Simulation summary

crystal  symmetry  system  observed  method  result
Hf6CN5  P-3m1, no. 164  +1% uniaxial strain along [1-100]  -  r2SCAN  calculated band gap Eg 0.0 eV
Y2Sc2InGa2N7  Imm2, no. 44  -  -  PET-OMAD-S (machine-learned potential)  formation energy per atom -1.1 eV/atom
Ti3Mo3Cu7  R3m, no. 160  -  -  EAM (force field)  incompressibility 141 GPa
cuprite (cuprous oxide)  -  -  band gap = 2.17 eV (300 K, direct)  HSEsol  calculated lowest direct bandgap 1.907 eV